bare Cu(111) versus amorphous Si3N4 with 4.3 NH2 and 4.3 NH per nm², initial uptake of HfCl4 after the inhibitor pivalic acid (100 Pa; a layer with a one-molecule gap in each cell wherever it stays), precursor at 10 Pa by transition-state theory on rev-vdW-DF2//r2SCAN+rVV10 (no better than guessing on published processes) (remark: this method missed its lab check on sticking probabilities; first steps on ideal surfaces, not a film's selectivity; one patch of a glass that a learned potential made; the limits are for a further step that takes 1 s or no time; the slab has a lower form; this approach missed its lab check on selectivity; uptake on Cu(111) is rough; uptake on Si3N4 is rough) -> lower limit of log10 of the uptake-rate ratio Cu(111)/Si3N4 at 350 °C 8.7, orders of magnitude by which uptake on Cu(111) is faster than on Si3N4 at 350 °C, upper limit 11.8